DFT results

* Ru(0001), with a quarter layer of O in hcp hollows (2×2), O atom (bonded to Mo) of intact adsorbed MoO2Cl2, coverage 0.99 per nm²: r2SCAN+rVV10 (remark: at best metastable, as a reacted form is lower) bond length O-Mo 1.67 Å, height above the adsorbate-free surface's top heavy atom 3.1 Å
* hydroxylated (1̄11) face of monoclinic-phase HfO₂ bearing 2.3 terminal and 2.3 bridging OH groups per square nanometer, O atom (in HMoO3; bonded to Mo, and to Hf of the surface; one of 2 alike) of the adsorbed product of the step O-MoO2Cl* + H2O → O-MoO2(OH)* + HCl (earlier: MoO2Cl2 binds at O-H and loses Cl as HCl), θ = 0.76 nm⁻²: r2SCAN+rVV10 (remark: the product may have lower forms) bond length O-Mo 1.79 Å, bond length O-Hf (to the surface) 2.16 Å, height above the adsorbate-free surface's top heavy atom 0.4 Å
* fluorinated wurtzite ZnO(10-10), with 11.9 F per nm², O atom (in ClMoO2; bonded to Mo) of reacted MoO2Cl2 (split into ClMoO2 (on F, O and Zn) and Cl (on Zn)), θ = 0.75 nm⁻²: r2SCAN+rVV10 (remark: the surface is metastable, as it has a lower form; other products may be lower) bond length O-Mo 1.67 Å, height above the adsorbate-free surface's top heavy atom 1.2 Å
* W(110) (clean surface), O atom (bonded to Mo, and to 2 W of the surface) of intact adsorbed MoO2Cl2, θ = 0.88 nm⁻²: r2SCAN+rVV10 (remark: partly dissociated, with a bond stretched by over 18%; at best metastable, as a reacted form is lower) bond length O-Mo 2.02 Å, shortest bond length O-W (to the surface) 2.06 Å, longest bond length O-W (to the surface) 2.12 Å, height above the adsorbate-free surface's top heavy atom 1.7 Å
* bare TiN (100) substrate, O atom (in MoO2; bonded to Mo, and to Ti of the surface; one of 2 alike) of the adsorbed product of the step MoO2Cl* → MoO2* + Cl* (earlier: MoO2Cl2 dissociates at its bond to Cl), θ = 0.86 nm⁻²: r2SCAN+rVV10 (remark: the product may have lower forms) bond length O-Mo 1.85 Å, bond length O-Ti (to the surface) 1.97 Å, height above the adsorbate-free surface's top heavy atom 2.0 Å